IrNiSi (P4/nmm, No. 129)
functional: DFT-PBEsol
elastic stiffness c33: 429.6 GPa
elastic stiffness c44: 70.14 GPa
Poisson's ratio ν_H in the Hill approximation: 0.369
longitudinal acoustic velocity (polycrystalline average): 5.362 km s⁻¹
transverse acoustic velocity v_T in polycrystalline form: 2.442 km s⁻¹
Debye temperature derived from elastic moduli: 355.8 K

InSnBr3 (R3c, No. 161), Mn incorporated on the In sublattice (MnIn), sublattice concentration 1/6
functional: DFT-r2SCAN
net magnetic moment of the simulation cell (spin only): 4.002 Bohr magnetons
max. atomic spin moment m_s: 4.464 Bohr magnetons

LaPdP (P63/mmc), (11-20) surface, 6.3 Å film
functional: r²SCAN+SOC
electron affinity: 3.4 eV

MgHg2S3 (Cmc21)
functional: DFT-r2SCAN
harmonic average of the effective mass of holes over crystal directions: 0.395 m_0
Voigt–Reuss–Hill shear modulus: 16.64 GPa
Young's modulus (Voigt–Reuss–Hill average): 45.61 GPa
Poisson's ratio ν_H in the Hill approximation: 0.371
longitudinal acoustic velocity (polycrystalline average): 3.733 km s⁻¹
transverse acoustic velocity v_T in polycrystalline form: 1.693 km s⁻¹

ordered Cs1.5Rb1.5Bi (P3m1, No. 156), (11-20)-oriented surface, 12.9 Å thick layer
functional: DFT-HSE06
remark: doubtful: it includes the strain energy of another functional's geometry
surface energy per unit area: 0.2 J m⁻²

FeAlO4 (I41md, No. 109), neutral Al monovacancy (VAl), 36-site supercell, all Δμ = 0 relative to the elemental phases
functional: WC
remark: not the ground state; doubtful: it includes the strain energy of another functional's geometry
formation energy: 11.3 eV

Ag3Cu2 (I4/mmm, No. 139), Au incorporated on the Cu sublattice (AuCu), sublattice concentration 1/10
functional: DFT-PBEsol
remark: doubtful
average DOS within approximately ±0.4 eV of the Fermi level: 0.252 states/eV per atom

In2Se5 (I4/m, No. 87)
functional: BLYP+D3
electron effective mass: 0.21 m_0

calcium magnesium oxide (CaMgO2), (010) surface slab, ~9 Å thick, outermost Mg replaced by Cd
functional: DFT-r2SCAN
calculated band gap: 2.6 eV

hcp elemental silver (P63/mmc, No. 194), (10-11)-oriented surface, 4.4 Å thick layer
functional: DFT-r2SCAN
work function Φ: 4.5 eV
expt.: Ag (Fm-3m): work function = 4.52 eV

UReB4 (Cmmm, No. 65), (010)-oriented surface, 13.9 Å thick layer
functional: DFT-HSE06
average DOS within approximately ±0.2 eV of the Fermi level: 0.344 states/eV per atom

Sc2NiAl4Ge2 (I4/mmm, No. 139)
functional: vdW-DF3-opt1
average DOS within approximately ±0.2 eV of the Fermi level: 0.355 states/eV per atom

Na2TlPS4 (I-42m, No. 121), (100)-oriented surface, 7.0 Å thick layer
functional: SOGGA
remark: doubtful: it includes the strain energy of another functional's geometry
surface energy per unit area: 0.3 J m⁻²

ZrTi2Pt3Si3 (P3m1, No. 156), Al incorporated on the Si sublattice (AlSi) (site 1 of 3), sublattice concentration 1/12
functional: DFT-HSE06
remark: doubtful: it includes the strain energy of another functional's geometry
substitution energy E_sub: 0.9 eV

CuGeNO (Pmc21)
functional: DFT-r2SCAN
V/N: 13 Å³ per atom

Sc6Ru5Co (Immm, No. 71), (001)-oriented surface, 13.4 Å thick layer
functional: DFT-HSE06
work function Φ: 4.1 eV